Formula	System	Method	Remark	Result
bare W(110)	surface W atom (bonded to 10 W, and to O and C of the adsorbate; 0.1 Å above the adsorbate-free surface's top heavy atom; one of 2 alike) beside reacted Mo(CO)6 (split into C5MoO5 (on W) and CO (on W)), coverage 0.88 per nm²	r2SCAN ΔSCF on r2SCAN+rVV10 geometries	its lab check passed, but had no case like this; other products may be lower	binding energy of the W 4f7/2 photoemission line (zero at the Fermi level, calibrated using one measured line) 31.58 eV; ΔEB(W 4f7/2) relative to the substrate line 0.18 eV; ΔBE_initial(W 4f7/2) vs. substrate peak 0.28 eV; final-state relaxation term in BE(W 4f7/2) − BE(substrate W 4f7/2) -0.10 eV
monoclinic HfO2(010) between W(110) electrodes with 5.6 more O per nm²	W atom (bonded to 2 O at 2.13 to 2.19 Å and 10 W at 2.64 to 3.25 Å; in the electrode's outer plane) in a stack	PBEsol ΔSCF on r2SCAN geometries	atoms' shifts narrowly missed their lab check; one small model of the interface	tungsten 4f7/2 photoelectron binding energy Eb below the Fermi level, calibrated to one experimental reference line 31.29 eV; W 4f chemical shift from the mean binding energy in the electrode interior 0.15 eV; initial-state ΔBE(W 4f) vs. mean line in the electrode interior 0.31 eV; final-state effect on the tungsten 4f binding energy relative to the average inside the electrode -0.16 eV